Calculated properties

At the optB88-vdW//r2SCAN+rVV10 level, the reaction PC8H19O3* → C8H18 + PHO3* at a full inhibitor layer of octylphosphonic acid (bound by OctPO3H2 → PC8H18O3* + ½ H2; 5.4 per nm²) on bare W(110) (1.48 nm² cell) (remark: r2SCAN+rVV10 missed its lab check on layers' densities and losses; other bonds change too; the products may lie far above their lowest places) shows a reaction energy (to the adsorbed products) of -0.50 eV.
At the ωB97M-V//r2SCAN+rVV10 with a CCSD(T) cluster correction level, the reaction Ge-H* + B2H6 → Ge-B2H5* + H2 on Si0.5Ge0.5(100)-(2×1):H (1 H per dimer atom) (1.22 nm² supercell) (remark: r2SCAN+rVV10 missed its lab check on barriers; one random arrangement of the alloy; other bonds change too) shows a transition-state energy (relative to the separated reactants) of 1.25 eV.
According to transition-state theory on r2SCAN+rVV10, the reaction C3H9OSi* + H* → C3H10OSi at a full inhibitor layer of (dimethylamino)trimethylsilane (bound by SiMe3(NMe2) + H* → SiC3H9* + C2H7N; 2.5 per nm²) on disordered RuO2 layer on Ru(0001), with 3.8 OH per nm² (a model of ruthenium's native oxide) (1.57 nm² supercell) (remark: this method missed its lab check on layers' densities and losses; its electronic state is in doubt; one patch of a glass that a learned potential made; the loss may only thin the layer) has a log10 of the net rate per site in s⁻¹, ignoring competing reactions (150 °C) of -4.1, a log10 of the net rate per site in s⁻¹, ignoring competing reactions (250 °C) of 0.4, a log10 of the net rate per site in s⁻¹, ignoring competing reactions (350 °C) of 3.4 and a log10 of the net rate per site in s⁻¹, ignoring competing reactions (450 °C) of 5.6.
According to transition-state theory on r2SCAN+rVV10, the reaction Ru(EtCp)2 → Ru(EtCp)* + EtCp* (Ru(EtCp)2 = bis(ethylcyclopentadienyl)ruthenium) at a full inhibitor layer of butanethiol (bound by BuSH → C4H9S* + H*; 4.4 per nm²) on bare NiSi(010) surface, indexed in Pnma with b as the shortest axis (A = 1.13 nm², P = 10 Pa) (remark: not checked against measurements; a structure isn't fully relaxed; a surface atom is drawn up, over an unknown barrier; from a constrained structure, not a true saddle; other bonds change too; the inhibitors move aside, over an unknown barrier; the slab has a lower form; with estimated vibrations) has a log10 of the prefactor of the reaction from the adsorbed state in s⁻¹ (250 °C) of 13.0 and a log10 of the rate constant of the reaction from the adsorbed state in s⁻¹ (250 °C) of -49.5.
According to transition-state theory on r2SCAN+rVV10, the reaction Ru(C6H6)(chd) → C12H13Ru* + H* (by C-H scission; Ru(C6H6)(chd) = (benzene)(1,3-cyclohexadiene)ruthenium) on TiN(111) + 1 ML O (next-layer N sites) + 1/3 ML H (on O) (A = 0.93 nm², P = 10 Pa) (remark: this method missed its lab check on sticking probabilities; a higher saddle may lie on the way; a structure isn't fully relaxed; other bonds change too; the product can fall back, so it assumes a further step that takes 1 s; with estimated vibrations) has a log10 of the net rate per site in s⁻¹, ignoring competing reactions (150 °C) of -29.1, a log10 of the net rate per site in s⁻¹, ignoring competing reactions (250 °C) of -26.3, a log10 of the net rate per site in s⁻¹, ignoring competing reactions (350 °C) of -24.4 and a log10 of the net rate per site in s⁻¹, ignoring competing reactions (450 °C) of -23.0.
According to r2SCAN+rVV10, the reaction Ru(EtCp)* + H2 → RuH(EtCp)* + H* (with that H on an atom that held the fragment) on product state of O-H* + Ru(EtCp)(NC4H4) → O-Ru(EtCp)* + pyrrole on a-Ta2O5 at 4.7 OH nm⁻² (1.27 nm² supercell) (remark: one patch of a glass that a learned potential made; the slab has a lower form) has a length of the new H-O bond in the product of 1.01 Å and a length of the new Ru-H bond in the product of 1.58 Å.
At the transition-state theory on optB88-vdW//r2SCAN+rVV10 level, MoCl5 adsorbed on a full inhibitor layer of hexanethiol (bound by HexSH → C6H13S* + ½ H2; 5.9 per nm²), less one molecule per cell, on clean (110) facet of Mo (A = 1.54 nm², P = 10 Pa) (remark: not checked against measurements; it binds more strongly between the inhibitors; the adsorbed precursor is ionized, so this holds only at about one per cell; the reference layer relaxed to a lower form; with estimated vibrations) shows a log10 of the equilibrium fractional coverage by the intact molecule, ignoring reactions (400 °C) of -1.4.
At the r2SCAN+rVV10 level, H2 adsorbed on amorphous WO3 with 4.1 OH per nm² (a model of tungsten's native oxide), carrying the product of O-H* + Ru(dmpd)2 → O-Ru(dmpd)* + Hdmpd (1.46 nm² supercell) (remark: one patch of a glass that a learned potential made; the precursor's own reaction is doubtful) shows a shortest distance from the molecule's H to the surface's Ru of 1.72 Å, an elongation of the molecule's most stretched H-H bond on adsorption of 15 % and a net Bader charge of the adsorbed molecule of 0.03 e.
According to transition-state theory on rev-vdW-DF2//r2SCAN+rVV10, the reaction Si(NCO)4 → Si(NCO)3* + NCO* at a full inhibitor layer of butanethiol (bound by BuSH → C4H9S* + ½ H2; 6.1 per nm²), less one molecule per cell, on clean (111) facet of Cu (A = 1.48 nm², P = 10 Pa) (remark: not checked against measurements; a higher saddle may lie on the way; from a constrained structure, not a true saddle; the product can fall back, so it assumes a further step that takes 1 s; with estimated vibrations) has a log10 of the net rate per site in s⁻¹, ignoring competing reactions (150 °C) of -32.6, a log10 of the net rate per site in s⁻¹, ignoring competing reactions (250 °C) of -29.2 and a log10 of the net rate per site in s⁻¹, ignoring competing reactions (350 °C) of -26.8.
According to r2SCAN+rVV10, H2O adsorbed on a full inhibitor layer of butylphosphonic acid (bound by BuPO3H2 → PC4H10O3* + ½ H2; 5.4 per nm²) on clean (0001) facet of Co (1.47 nm² supercell) has a shortest distance from the molecule's O to the surface's Co of 2.03 Å, a shortest distance from the molecule's H to the surface's O of 1.74 Å, a shortest distance from the molecule's H to the surface's P of 2.51 Å and a net Bader charge of the adsorbed molecule of 0.04 e.
At the transition-state theory on optB88-vdW//r2SCAN+rVV10 level, the reaction Ru(EtCp)2 → Ru(EtCp)* + EtCp* (Ru(EtCp)2 = bis(ethylcyclopentadienyl)ruthenium) at a full inhibitor layer of aniline (bound by aniline → C6H6N* + ½ H2; 3.3 per nm²) on clean (10-10) facet of Ru (A = 0.92 nm², P = 10 Pa) (remark: not checked against measurements; crowded by its periodic images; from a constrained structure, not a true saddle; its electronic state is in doubt; r2SCAN+rVV10's magnetism here may be an artefact; the final products' energy is unknown; the inhibitors move aside, over an unknown barrier; with estimated vibrations) shows a log10 of the net rate per site in s⁻¹, ignoring competing reactions (150 °C) of -52.9, a log10 of the net rate per site in s⁻¹, ignoring competing reactions (250 °C) of -42.8 and a log10 of the net rate per site in s⁻¹, ignoring competing reactions (350 °C) of -36.0.
At the transition-state theory on HSE06-D3(BJ)//r2SCAN+rVV10 level, H2O adsorbed on a full inhibitor layer of 2,2,6,6-tetramethyl-3,5-heptanedione (enol) (bound by Hthd + NH2* → C11H19O2* + NH3; 1.7 per nm²) on amorphous Si3N4 with 4.3 NH2 and 4.3 NH per 100 Å² of surface (A = 1.16 nm², P = 10 Pa) (remark: r2SCAN+rVV10 missed its lab check on layers' densities and losses; one patch of a glass that a learned potential made; the slab has a lower form) shows a log10 of the equilibrium fractional coverage by the intact molecule, ignoring reactions (250 °C) of -9.7.
According to transition-state theory on optB88-vdW//r2SCAN+rVV10, the reaction Ru(EtCp)(NC4H4) → Ru(EtCp)* + NC4H4* (Ru(EtCp)(NC4H4) = (ethylcyclopentadienyl)(pyrrolyl)ruthenium) on clean (111) facet of Pt (A = 1.07 nm², P = 10 Pa) (remark: r2SCAN+rVV10 missed its lab check on sticking probabilities; a lower, reacted state exists; its electronic state is in doubt; with estimated vibrations) has a log10 of the net rate per site in s⁻¹, ignoring competing reactions (150 °C) of 4.2, a log10 of the net rate per site in s⁻¹, ignoring competing reactions (250 °C) of 4.0, a log10 of the net rate per site in s⁻¹, ignoring competing reactions (350 °C) of 3.6 and a log10 of the net rate per site in s⁻¹, ignoring competing reactions (450 °C) of 2.8.
According to transition-state theory on r2SCAN+rVV10, bis(ethylcyclopentadienyl)ruthenium adsorbed on a full inhibitor layer of aniline (bound by aniline → C6H6N* + H*; 1.4 per nm²), less one molecule per cell, on dried amorphous SiO2 with 1.4 × 10¹⁴ free OH/cm² and strained, exposed surface Si (A = 1.45 nm², P = 10 Pa) (remark: not checked against measurements; crowded by its periodic images; one patch of a glass that a learned potential made; the slab has a lower form; with estimated vibrations) has a log10 of the equilibrium fractional coverage by the intact molecule, ignoring reactions (250 °C) of -4.5.
At the transition-state theory on r2SCAN+rVV10 level, the reaction RuEt(CO)2* + H2 → RuH(CO)2* + C2H6 on hydroxylated monoclinic ZrO2(-111), with 4.5 bridging OH per nm², carrying the product of O-H* + RuCpEt(CO)2 → O-RuEt(CO)2* + CpH (A = 1.33 nm², P = 10 Pa) (remark: not checked against measurements; the reference surface relaxed to a lower form) shows a Arrhenius activation energy of desorption of the gaseous product (250 °C) of 0.27 eV, a log10 of the prefactor of desorption of the gaseous product in s⁻¹ (250 °C) of 14.3 and a log10 of the rate constant of desorption of the gaseous product in s⁻¹ (250 °C) of 11.7.
According to transition-state theory on optB88-vdW//r2SCAN+rVV10, H2 adsorbed on amorphous TiO2 surface with 4.1 OH per nm², after Ru(cymene)(chd) adsorption via H transfer from O-H* to chd, giving O-Ru(cymene)(chd·H)* (1.46 nm² supercell) (remark: not checked against measurements; one patch of a glass that a learned potential made) has a log10 of the rate constant of molecular desorption in s⁻¹ (150 °C) of 12.8, a log10 of the rate constant of molecular desorption in s⁻¹ (250 °C) of 12.8, a log10 of the rate constant of molecular desorption in s⁻¹ (350 °C) of 12.9 and a log10 of the rate constant of molecular desorption in s⁻¹ (450 °C) of 12.8.
According to transition-state theory on ωB97M-V//r2SCAN+rVV10, the reaction Si-H* + Hf(MeCp)2Me(OMe) → Si-Me* + HfH(MeCp)2(OMe) (Hf(MeCp)2Me(OMe) = methoxo(methyl)bis(methylcyclopentadienyl)hafnium) on fully H-covered 4H-SiC(0001) with one adatom on each top Si site (A = 0.98 nm², P = 10 Pa) (remark: r2SCAN+rVV10 missed its lab check on sticking probabilities; a lower path may exist; on the hexagonally stacked one of this polytype's two terraces; with estimated vibrations) has a log10 of the net rate per site in s⁻¹, ignoring competing reactions (150 °C) of -25.9, a log10 of the net rate per site in s⁻¹, ignoring competing reactions (250 °C) of -21.7, a log10 of the net rate per site in s⁻¹, ignoring competing reactions (350 °C) of -18.9 and a log10 of the net rate per site in s⁻¹, ignoring competing reactions (450 °C) of -16.9.
According to transition-state theory on optB88-vdW//r2SCAN+rVV10, the reaction O-H* + Ru(cymene)(chd) → O-Ru(chd)(cymene·H)* (Ru(cymene)(chd) = (1,3-cyclohexadiene)(p-cymene)ruthenium) on native cobalt oxide, modelled as wurtzite CoO(0001) with 5.7 bridging OH/nm² (A = 1.40 nm², P = 10 Pa) (remark: r2SCAN+rVV10 missed its lab check on sticking probabilities; a lower path may exist; this method nearly closes the oxide's gap; with estimated vibrations) has a log10 of the rate constant of the reaction from the adsorbed state in s⁻¹ (250 °C) of -2.9.
At the r2SCAN+rVV10 level, the reaction Si-H* + MoOCl4 → Si-MoOCl3* + HCl on (2×1)-reconstructed Si(100) with each dimer capped by one NH2 and one H (NH2 groups all on the same side of the row) (1.18 nm² supercell) (remark: this method missed its lab check on barriers; an electron probably moves on adsorption) shows an activation barrier (from the adsorbed state) of 1.07 eV.
According to transition-state theory on ωB97M-V//r2SCAN+rVV10 (no better than guessing on published processes), the initial uptake of bis(acetylacetonato)dicarbonylruthenium with no inhibitor on NH2/NH-terminated a-Si3N4 (4.3 and 4.3 nm⁻², respectively) versus OH-terminated a-SiO2 (4.1 nm⁻²) (precursor supplied at 10 Pa) (remark: r2SCAN+rVV10 missed its lab check on sticking probabilities; first steps on ideal surfaces, not a film's selectivity; one patch of a glass that a learned potential made; the limits are for a further step that takes 1 s or no time; the slab has a lower form; this approach missed its lab check on selectivity; uptake on Si3N4 may be too low; uptake on SiO2 is rough) has a lower limit of log10 of the uptake rate on Si3N4 over that on SiO2 (150 °C) of -6.5, a lower limit of log10 of the uptake rate on Si3N4 over that on SiO2 (250 °C) of -0.9, a upper limit of log10 of the uptake rate on Si3N4 over that on SiO2 (150 °C) of -1.9 and a upper limit of log10 of the uptake rate on Si3N4 over that on SiO2 (250 °C) of 0.4.
According to transition-state theory on ωB97M-V//r2SCAN+rVV10, the reaction O-H* + Hf(NMe2)4 → O-Hf(NMe2)3* + HNMe2 (Hf(NMe2)4 = tetrakis(dimethylamido)hafnium) at a full inhibitor layer of 1,2-ethanedithiol (bound by ethanedithiol + OH* → C2H5S2* + H2O; 3.3 per nm²), less one molecule per cell, on amorphous HfO2 film surface with an areal OH density of 6.7/nm² (A = 1.19 nm², P = 10 Pa) (remark: not checked against measurements; from a constrained structure, not a true saddle; one patch of a glass that a learned potential made; with estimated vibrations) has a log10 of the reaction probability per collision (250 °C) of 0.0.
According to transition-state theory on rev-vdW-DF2//r2SCAN+rVV10, tricarbonyl(trimethylenemethane)ruthenium adsorbed on a full inhibitor layer of (dimethylamino)trimethylsilane (bound by SiMe3(NMe2) → SiC5H14N* + ½ H2; 2.0 per nm²), less one molecule per cell, on clean (111) facet of Rh (A = 0.99 nm², P = 10 Pa) (remark: not checked against measurements; crowded by its periodic images; its electronic state is in doubt; r2SCAN+rVV10's magnetism here may be an artefact; the inhibitors move aside, over an unknown barrier; with estimated vibrations) has a log10 of the equilibrium fractional coverage by the intact molecule, ignoring reactions (250 °C) of 0.0.
At the transition-state theory on optB88-vdW//r2SCAN+rVV10 level, the reaction O-H* + MoCl5 → O-MoCl4* + HCl at a full inhibitor layer of bis(dimethylamino)dimethylsilane (bound by SiMe2(NMe2)2 + H* → SiC4H12N* + C2H7N; 2.0 per nm²) on amorphous MoO3 with 4.1 OH/nm² (model of the native oxide on Mo) (A = 1.46 nm², P = 10 Pa) (remark: not checked against measurements; a structure isn't fully relaxed; from a constrained structure, not a true saddle; its electronic state is in doubt; one patch of a glass that a learned potential made; with estimated vibrations) shows a log10 of the net rate per site in s⁻¹, ignoring competing reactions (250 °C) of 2.5, a log10 of the net rate per site in s⁻¹, ignoring competing reactions (400 °C) of 1.8 and a log10 of the net rate per site in s⁻¹, ignoring competing reactions (550 °C) of 1.5.
At the transition-state theory on HSE06-D3(BJ)//r2SCAN+rVV10 level, the reaction MoO2Cl2 → MoO2Cl2* (in which the surface's Ge-Ge bond parts) on H-passivated Ge(100)-2×1 with each dimer atom bonded to one H (A = 1.28 nm², P = 10 Pa) (remark: r2SCAN+rVV10 missed its lab check on sticking probabilities; with estimated vibrations) shows a log10 of the rate constant of the reaction from the adsorbed state in s⁻¹ (250 °C) of -1.4.